Simulation summary

r2SCAN gives H at the Ir(111)/TiN(111) coincidence interface with N-terminated TiN (Γ = 1/1.02 atoms/nm², 16:13 interface supercell, twisted by 13.9°, TiN lattice strained 0.8% and 0.8%) (remark: not checked against measurements; an idealized interface, with no sites tried inside the TiN) a free-surface segregation energy from an interstitial site in bulk Ir (negative if bound) (solute on the TiN fracture surface) of -2.29 eV. r2SCAN+rVV10 gives H solute at the Ir(111)∥BLG coincidence-lattice interface (area per solute 0.83 nm², commensurate at 13:16 surface cells, twist angle of 13.9°, in-plane strains of -0.5% and -0.5% in the graphene) (remark: not checked against measurements; an idealized interface, with no sites tried inside the graphene) a free-surface segregation energy from an interstitial site in bulk Ir (negative if bound) (solute on the graphene fracture surface) of 0.45 eV. r2SCAN predicts that N segregant at the coincidence interface between Ir(111) and β-Si₃N₄(0001) (Γ = 1/1.60 atoms/nm², 25:3 interface supercell, twisted by 30°, Si₃N₄ lattice strained 3.2% and 3.2%) (remark: not checked against measurements; an idealized interface, with no sites tried inside the Si3N4; includes a transfer of charge that parted faces wouldn't have) has a free-surface segregation energy from an interstitial site in bulk Ir (negative if bound) (solute on the Si3N4 fracture surface) of -1.20 eV. r2SCAN gives C-doped Σ7 (321)[-111] symmetric tilt grain boundary in fcc Ir (A = 0.83 nm² per solute) (remark: not checked against measurements) a free-surface segregation energy from an interstitial site in bulk Ir (negative if bound) (solute at its most stable site on either fracture surface) of -2.61 eV. r2SCAN predicts that N segregant at the Ta-terminated Ir(111)/WC-type TaN(0001) coincidence interface (Γ = 1/1.02 atoms/nm², 16:13 interface supercell, twisted by 13.9°, TaN lattice strained 2.7% and 2.7%) (remark: not checked against measurements; an idealized interface, with no sites tried inside the TaN; the host has moments that may be an artifact; the conductor would break within itself first) has a free-surface segregation energy from an interstitial site in bulk Ir (negative if bound) (solute on the TaN fracture surface) of -5.88 eV.